oxygen on a monolayer of Al on Ir on Rh(111) by RPA (VASP) -> adsorption energy of oxygen on increasing the coverage from 1/2 to 1 ML -5.04 eV
oxygen on a monolayer of Ni on Cu(111) at +3% strain by BEEF-vdW (Quantum ESPRESSO, free layers: 2, k points: 12, layers: 4) -> adsorption energy of oxygen on increasing the coverage from 1/2 to 1 ML -0.52 eV
oxygen on a monolayer of Al on Pd on Al(111) at +2% strain by r²SCAN (our DFT code) -> adsorption energy of oxygen on increasing the coverage from 1/2 to 1 ML -5.77 eV
oxygen on Pt(111) at +7% strain by HSE06 (our DFT code, free layers: 2, k points: 12, layers: 4) -> adsorption energy of oxygen on increasing the coverage from 1/2 to 1 ML 0.03 eV
oxygen on a monolayer of Os on Ru(0001) at +1.3% strain by the mean of r²SCAN and BEEF-vdW -> adsorption energy of oxygen on increasing the coverage from 1/2 to 1 ML -1.54 eV, swap energy of the two topmost layers of the oxygen-covered surface -0.18 eV/atom
oxygen adsorbed on a single atomic layer of hafnium on zirconium (0001) subjected to -3% strain by the mean of r²SCAN and BEEF-vdW -> adsorption energy of oxygen on increasing the coverage from 1/2 to 1 ML -5.28 eV, swap energy of the two topmost layers of the oxygen-covered surface 0.071 eV/atom